First-principles data

B2GP-PLYP-D3(BJ)//ωB97X-D3(BJ) run on S atom loss from gaseous H2CS to form CH2 (remark: not checked against measurements) finished: bond dissociation energy at 0 K = 5.47 eV
PBE0-D3(BJ)//ωB97X-D3(BJ) run on gas-phase dissociation ZnMe(NEtMe) → Zn(NEtMe) + CH3 (remark: not checked against measurements) finished: bond dissociation energy at 0 K = 3.17 eV
B2GP-PLYP-D3(BJ)//ωB97X-D3(BJ) run on gas-phase dissociation SiH3(OPh) → SiH2(OPh) + H (remark: not checked against measurements) finished: bond dissociation energy at 0 K = 3.85 eV
r2SCAN-D4//ωB97X-D3(BJ) run on gas-phase dissociation Ti(tBu)Cl3 → Ti(tBu)Cl2 + Cl (remark: not checked against measurements) finished: bond dissociation energy at 0 K = 4.57 eV
PBE0-D3(BJ)//ωB97X-D3(BJ) run on gas-phase dissociation tBuF → CH3CF(CH2)CH3 + H, parent molecule: tert-butyl fluoride (remark: not checked against measurements) finished: bond dissociation energy at 0 K = 4.23 eV
ωB97M-V//ωB97X-D3(BJ) run on gas-phase dissociation CF3CF=CHF → CHF=CF + CF3, parent molecule: (Z)-1,2,3,3,3-pentafluoropropene (remark: not checked against measurements) finished: bond dissociation energy at 0 K = 4.78 eV
B2GP-PLYP-D3(BJ)//ωB97X-D3(BJ) run on gas-phase dissociation SiH(OEt)2 → Si(OEt)2 + H (remark: not checked against measurements) finished: bond dissociation energy at 0 K = 1.70 eV
B2GP-PLYP-D3(BJ)//ωB97X-D3(BJ) run on gas-phase dissociation Ru(chd)(CO) → Ru(CO) + chd, chd: 1,3-cyclohexadiene (remark: not checked against measurements) finished: bond dissociation energy at 0 K = 2.97 eV
PBE0-D3(BJ)//ωB97X-D3(BJ) run on the gas-phase dissociation GeHMe2Cl → GeHMe2 + Cl (remark: not checked against measurements) finished: bond dissociation energy at 0 K = 4.34 eV
ωB97M-V//ωB97X-D3(BJ) run on gas-phase dissociation SiMe3(CH2tBu) → SiMe3 + CH2tBu (remark: not checked against measurements) finished: bond dissociation energy at 0 K = 3.86 eV
B2GP-PLYP-D3(BJ)//ωB97X-D3(BJ) run on the gas-phase dissociation HfCl4(py) → HfCl4 + pyridine, py: pyridine (remark: not checked against measurements) finished: bond dissociation energy at 0 K = 1.12 eV
CCSD(T)//ωB97X-D3(BJ) run on O atom loss from gaseous SeOF2 to form SeF2 (remark: not checked against measurements) finished: bond dissociation energy at 0 K = 4.54 eV
CCSD(T)//ωB97X-D3(BJ) run on unimolecular gas-phase decomposition of Sb(SH)2 to Sb(SH) + SH (remark: not checked against measurements) finished: bond dissociation energy at 0 K = 2.38 eV
ωB97M-V//ωB97X-D3(BJ) run on gas-phase dissociation Rh(C5Me5)(CO) → Rh(CO) + C5Me5 (remark: not checked against measurements; a ground state's spin is unsure) finished: bond dissociation energy at 0 K = 2.77 eV
PBE0-D3(BJ)//ωB97X-D3(BJ) run on gas-phase dissociation BH3(py) → BH3 + pyridine, py: pyridine (remark: not checked against measurements) finished: bond dissociation energy at 0 K = 1.49 eV
r2SCAN-D4//ωB97X-D3(BJ) run on unimolecular gas-phase decomposition of InCl2(OH2) to InCl2 + H2O (remark: not checked against measurements) finished: bond dissociation energy at 0 K = 0.66 eV
PBE0-D3(BJ)//ωB97X-D3(BJ) run on gas-phase dissociation dmp → (CH3)2NCH2CH2CH + H, parent molecule: 3-dimethylaminopropyl radical (remark: not checked against measurements; a ground state's spin is unsure) finished: bond dissociation energy at 0 K = 4.51 eV
B2GP-PLYP-D3(BJ)//ωB97X-D3(BJ) run on gas-phase dissociation Et2O → CH3CHOCH2CH3 + H, parent molecule: diethyl ether (remark: not checked against measurements) finished: bond dissociation energy at 0 K = 3.92 eV
ωB97M-V//ωB97X-D3(BJ) run on gas-phase dissociation Ni(MeCp)(allyl) → Ni(allyl) + MeCp (remark: not checked against measurements) finished: bond dissociation energy at 0 K = 3.69 eV
ωB97M-V//ωB97X-D3(BJ) run on O atom loss from gaseous SOF3 to form SF3 (remark: not checked against measurements) finished: bond dissociation energy at 0 K = 3.97 eV
r2SCAN-D4//ωB97X-D3(BJ) run on gas-phase dissociation Si(vinyl)Cl2 → Si(vinyl)Cl + Cl (remark: not checked against measurements) finished: bond dissociation energy at 0 K = 3.55 eV
B2GP-PLYP-D3(BJ)//ωB97X-D3(BJ) run on Mo–N2 bond cleavage in gas-phase Mo(N2) (remark: not checked against measurements) finished: bond dissociation energy at 0 K = 0.02 eV
r2SCAN-D4//ωB97X-D3(BJ) run on unimolecular gas-phase decomposition of YI2(OH) to YI2 + OH (remark: not checked against measurements) finished: bond dissociation energy at 0 K = 5.55 eV
PBE0-D3(BJ)//ωB97X-D3(BJ) run on Br atom loss from gaseous MnBr2 to form MnBr (remark: not checked against measurements) finished: bond dissociation energy at 0 K = 3.90 eV
r2SCAN-D4//ωB97X-D3(BJ) run on gas-phase dissociation ZrCl3(OPh) → ZrCl3 + OPh (remark: not checked against measurements) finished: bond dissociation energy at 0 K = 4.09 eV
PBE0-D3(BJ)//ωB97X-D3(BJ) run on gas-phase dissociation SiMe3(iPr) → SiMe2(iPr) + CH3 (remark: not checked against measurements) finished: bond dissociation energy at 0 K = 3.79 eV
B2GP-PLYP-D3(BJ)//ωB97X-D3(BJ) run on I atom loss from gaseous GaBrI to form GaBr (remark: not checked against measurements) finished: bond dissociation energy at 0 K = 1.00 eV
r2SCAN-D4//ωB97X-D3(BJ) run on Cl atom loss from gaseous SnCl3(OH) to form SnCl2(OH) (remark: not checked against measurements) finished: bond dissociation energy at 0 K = 3.50 eV
PBE0-D3(BJ)//ωB97X-D3(BJ) run on gas-phase dissociation Si(vinyl)F3 → Si(vinyl)F2 + F (remark: not checked against measurements) finished: bond dissociation energy at 0 K = 6.74 eV
PBE0-D3(BJ)//ωB97X-D3(BJ) run on Cl atom loss from gaseous InCl(OH2) to form In(OH2) (remark: not checked against measurements) finished: bond dissociation energy at 0 K = 4.59 eV
ωB97M-V//ωB97X-D3(BJ) run on gas-phase dissociation GaMe(OMe) → Ga(OMe) + CH3 (remark: not checked against measurements) finished: bond dissociation energy at 0 K = 0.85 eV
PBE0-D3(BJ)//ωB97X-D3(BJ) run on gas-phase dissociation Ru(EtCp)(CO)2 → Ru(CO)2 + EtCp (remark: not checked against measurements) finished: bond dissociation energy at 0 K = 4.06 eV